{"formula": "SnO2 (P42/mnm) with F on 3.12% of the O sites (1.7×10²¹ cm⁻³)", "case": "periodic array of neutral dopants, at the undoped r2SCAN lattice, no spin-orbit coupling", "xc": "r2SCAN", "remark": "the same calculation in HSE06 missed its lab check", "shift of the absorption onset to higher energy on filling the rigid bands of the undoped host with as many electrons [eV]": 1.818, "electron optical mass (pristine host, rigid-band model, same carrier concentration) [m_e]": 0.454, "unscreened Drude plasma frequency of the pure host with equivalent rigid-band electron doping [eV]": 2.29}
{"formula": "Si(100)-(2×1) surface with all dimers doubly occupied by Br (one per dimer atom)", "case": "one impact of a neutral 15 eV Ar atom, incident along the normal, on a line that passes 0.93 Å from Br 2.1 Å above the top and 0.70 Å from Si at the top, slab at 0 K, at the moment of the greatest force on the projectile", "xc": "RPBE on r²SCAN geometries", "remark": "not checked against measurements; one trajectory, not a mean", "potential energy with respect to the substrate at rest and the projectile at infinite separation [eV]": 8.62}
{"formula": "B at the Σ3 [1-10] symmetric tilt grain boundary with (111) boundary plane in bcc Mo", "case": "interstitial occupancy, solute areal density of 5.82×10¹⁴ cm⁻²", "xc": "PBEsol + Landauer transport", "remark": "the same calculation in r2SCAN missed its lab check on pure metals' clean boundaries", "excess specific resistance relative to the clean boundary [fΩ m²]": -0.005, "RA [fΩ m²]": 0.765, "mean reflection coefficient for electrons [%]": 48.9, "ballistic Landauer conductance per unit area [×10¹⁵ S/m²]": 0.6388}
{"formula": "aluminum-terminated (110) face of theta-phase CuAl2 after adsorption of one fluorine atom per cell", "case": "cut with its top layer 1.35 Å above the next (Al) layer, termination variant 1, 163 Å² surface cell", "xc": "r2SCAN", "average interfacial Al-F bond length (added atoms to substrate) [Å]": 1.86}